According to r2SCAN+U, KCr(CO3)2 in R-3 has an electrons per atom (filled shells, O 2p) of 4.8 and a band centre from the valence band top (filled shells, O 2p) of -3.61 eV.
At the r2SCAN+rVV10 level, Tl2Np2HfS6 in C2/m shows a nearest neighbours (Hf–S) of 2.57 Å, a nearest neighbours (Np–S) of 2.79 Å and a nearest neighbours (Tl–S) of 3.15 Å.